* diamond-cubic Ge (Fd-3m), (111) surface, 13.3 Å film, hydrogen-capped: HSE06 electron affinity 3.88 eV
* Sb4SSeTe4, sheet: PBEsol (remark: doubtful) electron affinity 4.75 eV
* (11-20) rhombohedral ZnGeN2 surface (#160), 8.0-Å-thick slab: PBEsol electron affinity 5.07 eV
* (100) orthorhombic Al3Sb2P surface (#36), 12.5-Å-thick slab: PBEsol electron affinity 4.00 eV
* (11-20) rhombohedral ordered InP0.2As0.8 surface (#160), 4.3-Å-thick slab: PBE electron affinity 3.59 eV
* InGaAsP (Pmc21), (010) surface, 21.5 Å film: PW91 electron affinity 4.31 eV
* epsilon-GaTe, 2D sheet, 1 monolayer: HSE06@PBE electron affinity 3.54 eV
* (110) orthorhombic SiO2 surface (#20), 12.9-Å-thick slab: PBEsol electron affinity 4.44 eV; vs experiment: SiO2 (amorphous): electron affinity 0.9 eV (300 K, approximate)
* monoclinic SnZr2HfS8 (#8), 2D sheet, 1 monolayer: LDA electron affinity 5.80 eV
* ZnBi (Pbca), (001) surface, 8.3 Å film: revPBE+D3(BJ) electron affinity 3.82 eV
* Ga3AlAs4 (P3m1), (11-20) surface, 4.1 Å film: PBE electron affinity 3.69 eV
* Mo2WS6, 2D sheet: PBEsol electron affinity 4.33 eV
* GaAl5Se3S3, 2D sheet: PBEsol (remark: doubtful) electron affinity 3.66 eV
* (10-10) hexagonal LiCaAs surface (#189), 18.6-Å-thick slab: PBE electron affinity 2.08 eV
* (010) orthorhombic ordered Cs0.5Rb0.5CuO2 surface (#38), 10.2-Å-thick slab: PBEsol electron affinity 3.02 eV
* iron pyrite (FeS2), (001) surface plane, 5.3-Å-thick slab: LDA (remark: doubtful) electron affinity 4.74 eV